Simulation summary

Rh in Fm3̄m, under uniaxial tension along [221], all other stress components relaxed by DFT (r2SCAN) => bond length d of the most stretched Rh–Rh pair at a tensile strain of 0% 2.687 Å, bond length d of the most stretched Rh–Rh pair at a tensile strain of 1% 2.711 Å, bond length d of the most stretched Rh–Rh pair at a tensile strain of 2.5% 2.749 Å, bond length d of the most stretched Rh–Rh pair at a tensile strain of 5% 2.814 Å, bond length d of the most stretched Rh–Rh pair at a tensile strain of 7.5% 2.884 Å